DFT results

We ran DFT (r2SCAN) on hexagonal Li3Sb (P63/mmc) and found that its shear modulus is 26 GPa and its Young's modulus E is 60 GPa.
When K₄LiNb₅O₁₅ (Pm, monoclinic) is calculated with r²SCANh, the clamped-ion dielectric permittivity ε(∞) is 4.48, the frequency of the softest optical mode at the Brillouin-zone center is -53 cm⁻¹ and the ω_max(Γ) with LO–TO splitting is 932 cm⁻¹.
When ordered Sn₀.₈₇₅Ge₀.₁₂₅O₂ (Immm, orthorhombic) is calculated with DFT (r2SCAN), the cell volume per atom is 11.7 Å^3/atom.
When chalcopyrite ZnSiAs₂ is calculated with r²SCAN with spin-orbit coupling, the spin-orbit split-off energy Δ_SO (r2SCAN) is 0.284 eV, the VBM spin splitting (r2SCAN) is 0.000 meV, the r2SCAN k-linear spin-splitting coefficient at the VBM is 0.23 eV Å, the r2SCAN Rashba fraction of the VBM spin texture is 0.00 % and the proportion of spin along one axis at the top of the valence band (r2SCAN meta-GGA) is 50 %.